Zn2AgMg in I-4m2; DFT (r2SCAN); plasma energy: 7.69 eV; root mean square (RMS) electron velocity on the Fermi surface: 12.8 ×10⁵ m/s; interconnect figure of merit ρλ: 11.0 ×10⁻¹⁶ Ω m²; min. plasma freq.: 7.46 eV; highest plasma frequency ω_p in any direction: 7.80 eV; ρλ along the most favorable axis: 10.8 ×10⁻¹⁶ Ω m²
Ba2PtZn7 in P-4m2; DFT (r2SCAN); plasma energy: 4.35 eV; root mean square (RMS) electron velocity on the Fermi surface: 5.16 ×10⁵ m/s; interconnect figure of merit ρλ: 14.7 ×10⁻¹⁶ Ω m²; min. plasma freq.: 3.33 eV; highest plasma frequency ω_p in any direction: 4.77 eV; ρλ along the most favorable axis: 12.3 ×10⁻¹⁶ Ω m²